amorphous InGaZnO4 cooled from the melt at 3 K/ps, Zn atom (bonded to 4 O; 3.51 Å from the defect) at an O vacancy holding one H (charge -1; as H on metal; the missing O was bonded to 2 In and 1 Zn; nearest metals Zn at 1.4 Å, Ga at 1.5 Å, In at 2.4 Å, Zn at 2.9 Å and Zn at 3.5 Å) | HSE06 on r2SCAN geometries (remark: such values missed their lab check; a learned potential made the glass; metals trap two of the electrons, and in HSE06 such forms are almost never as stable as charge +1) | ⁶⁷Zn quadrupole coupling constant (C_Q): 33.4 MHz